{"compound": "HfW2C2", "space_group": "R-3m, #166", "method": "MS-PBEl", "density of states within about 0.2 eV of the Fermi energy [states/eV per atom]": 0.427}
{"compound": "Ti4SnC2Se", "space_group": "P-6m2, #187", "system": "20 GPa", "method": "SCAN", "density of states within about 0.2 eV of the Fermi energy [states/eV per atom]": 0.371}
{"compound": "Mg2Sc6O", "space_group": "Fm-3m", "system": "at 6 GPa", "method": "LDA", "density of states within about 0.2 eV of the Fermi energy [states/eV per atom]": 1.007}
{"compound": "Fe2Pt3Pd2", "space_group": "C2/m, #12", "method": "optPBE-vdW", "density of states within about 0.2 eV of the Fermi energy [states/eV per atom]": 1.023, "spin polarisation near the Fermi level [%]": -28.53, "maximum local spin moment [Bohr magnetons]": 2.950}